First-principles data

underdense amorphous InGaZnO₄ of density 5.24 g/cm³, O atom (bonded to 2 In and 1 Zn; 3.50 Å from the defect) at an O vacancy holding two H (charge 0; as two H on metals; the missing O was bonded to 2 In and 2 Zn; nearest metals In at 1.9 Å, In at 2.2 Å, Zn at 2.3 Å, Zn at 2.3 Å and Ga at 3.4 Å) by DFT-r2SCAN (remark: not checked against measurements; a learned potential made the glass; with the core hole its sign may differ) → initial-state O 1s core-level binding energy shift relative to the O average in the defect-free film -0.45 eV, O 1s BE shift (initial state only, same atom, defective minus pristine) 0.06 eV
gas-phase reaction AlMe3(NMe3) → AlMe3 + NMe3 by a collision-limit estimate on ωB97M-V//PBE0-D3(BJ) (remark: not checked against measurements) → log10 of an upper bound on the high-pressure rate constant in s⁻¹ at 200 °C 6.2, log10 of an upper bound on the high-pressure rate constant in s⁻¹ at 300 °C 8.3, log10 of an upper bound on the high-pressure rate constant in s⁻¹ at 400 °C 9.7